Computed values

compound; system; theory; remark; result
Si(100)-(2×1), with one Cl on each dimer atom; "etch step Cl2(g) → Cl (on the site's neighbour Si) + Cl (on the site's own Si), with the surface's Si-Si parted (the first reaction of Cl2 near the Si-Si back bond of (*O)(*Si)(*SiCl)SiCl; O inserted in one of its back bonds), 1.18 nm² cell"; HSE06-D3(BJ)//r2SCAN+rVV10; not checked against measurements; "adsorption energy before reaction (negative if bound) -0.21 eV; reaction energy (from the separated reactants to the product) -2.28 eV"
hydrogen-terminated germanium (110) with one Ge-H bond per top-layer atom; etch step (*Ge)(*GeH)2Ge(OH) + H2O(g) → (*GeH)2Ge(OH)2 + *GeH (H2O breaking the Ge-Ge back bond), 1.36 nm² cell; HSE06-D3(BJ)//r2SCAN+rVV10 with a ωB97M-V cluster correction; not checked against measurements; "adsorption energy before reaction (negative if bound) -0.35 eV; reaction energy (from the separated reactants to the product) 0.35 eV"
α-cristobalite SiO2(101) with 4.9 single silanols per nm²; "reaction O-Co(MeCp)* + H2O → O-Co(OH)* + MeCpH (co-reactant's ligand exchange; following O-H* + Co(MeCp)2 → O-Co(MeCp)* + MeCpH; the grafted Co is bonded to one O and one OH of the surface), 1.63 nm² cell"; HSE06-D3(BJ)//r2SCAN+rVV10; "not checked against measurements; the reference surface relaxed to a lower form"; "adsorption energy before reaction (negative if bound) -0.44 eV; reaction energy (from the separated reactants to the separated products) 0.68 eV; reaction energy (from the separated reactants to the separated products, at the best site found) 0.64 eV; reaction energy (from the separated reactants to the adsorbed products, before desorption) -0.42 eV; desorption energy of the gaseous product 1.09 eV"
clean monoclinic HfO₂(-111); reaction MeOH → OMe* + H* (dissociative adsorption), 1.31 nm² cell; rev-vdW-DF2//r2SCAN+rVV10; not checked against measurements; "adsorption energy before reaction (negative if bound) -1.40 eV; reaction energy (from the separated reactants to the product) -1.42 eV"